InY5 in P4/mmm / optB88-vdW / theoretical bandgap: 0.00 eV
PtNbHfS6 in P3m1 / rVV10 / cell volume per atom: 20.8 Å^3/atom
Al3NP2 in Imm2 / WC (remark: doubtful: it includes the strain energy of another functional's geometry) / formation enthalpy: -0.74 eV atom⁻¹
SrAgIn2 in R3m / PET-OMAD-S (machine-learned potential) / Hill-averaged shear modulus GH: 20.62 GPa / Hill-averaged Young's modulus: 52.65 GPa / elastic constant C11: 84.56 GPa / elastic constant C12: 38.40 GPa / elastic constant C13: 22.82 GPa / elastic constant C33: 43.58 GPa
AlB2As3 in I-4m2, at 5 GPa / GGA-PBEsol (remark: without LO-TO splitting) / highest phonon wavenumber at q = 0 (without LO–TO splitting): 676 cm-1
SnTiSr2O6 in I4/m / GGA-PBEsol / Γ-point frequency of the computational cell's topmost phonon branch: 783.7 cm-1
chalcopyrite beryllium silicon nitride, +2% biaxial strain in the (110) plane / GGA-PBEsol (remark: without LO-TO splitting) / highest phonon wavenumber at q = 0 (without LO–TO splitting): 857 cm-1
PbSi4C5 in Imm2 / GGA-PBEsol / shear sound speed (polycrystalline): 5.235 km/s / Debye temperature from elastic wave velocities: 760.3 K
Ga4V2Zn in I4/mmm / GGA-PBEsol (remark: without LO-TO splitting) / highest phonon wavenumber at q = 0 (without LO–TO splitting): 311 cm-1
Ba2IrCu in R3m / HSE06 hybrid DFT / minimum optical phonon frequency ω_min at the Γ point (imaginary modes negative): 56.06 cm-1
SnCdLi2Te4 in I-42m / GGA-PBEsol / cell volume per atom: 31.9 Å^3/atom
PdNa2H6 in Fm-3m, +2% uniaxial strain along [001] / HSE06+BSE / lowest direct exciton binding energy: 0.781 eV / lowest optically allowed excitonic transition energy: 4.180 eV / 589 nm refractive index with excitonic contributions included: 2.184